Calculated properties

When CdZn2S3 [Cc] (at 300 K) is calculated with r2SCAN meta-GGA, the lattice thermal conductivity (a) is 11 W/(m K), the lattice thermal conductivity (b) is 9.8 W/(m K) and the lattice thermal conductivity (c) is 11 W/(m K). We ran r2SCAN meta-GGA on Y₆UO₁₂ [R3̄] (at 600 K) and found that its lattice thermal conductivity is 2.7 W/(m K), its isotopically pure lattice thermal conductivity is 2.7 W/(m K), its lattice thermal conductivity in 100 nm grains is 2.2 W/(m K), its lattice thermal diffusivity is 0.96 mm²/s, its isochoric heat capacity is 2.77 MJ/(m³ K) and its heat capacity weighted anharmonic linewidth percent of frequency is 4.6. We ran r2SCAN+U on In₂MoSbO₈ [Cmmm] (at 600 K) and found that its lattice thermal conductivity is 11 W/(m K), its isotopically pure lattice thermal conductivity is 11 W/(m K), its lattice thermal conductivity in 100 nm grains is 7.9 W/(m K), its lattice thermal diffusivity is 3.4 mm²/s, its isochoric heat capacity is 3.14 MJ/(m³ K) and its heat capacity weighted anharmonic linewidth percent of frequency is 3.0. We ran r2SCAN+rVV10 on germanium monophosphide (GeP) [R3m] (at 600 K) and found that its lattice thermal conductivity (a) is 32 W/(m K), its lattice thermal conductivity (b) is 32 W/(m K) and its lattice thermal conductivity (c) is 1.6 W/(m K).